DFT results

Sb2O3 [Pccn]; PBEsol; computed band gap 1.96 eV [experimental value: optical gap 3.3 eV (orthorhombic)]
Mg₃F₂Br₄ [No. 139], +2.4% biaxial strain parallel to (001), zero out-of-plane strain; HSE06@PBE; computed band gap 4.42 eV
indium gallium aluminum nitride In₂GaAlN₄ [No. 156], ε_[0001] = +2.4%, uniaxial; PBE0@PBE; computed band gap 1.90 eV
indium gallium aluminum selenide InGa₅Al₂Se₈ [No. 156], ε_biax = -3% in the (0001) plane; PBE+D3(BJ); computed band gap 1.24 eV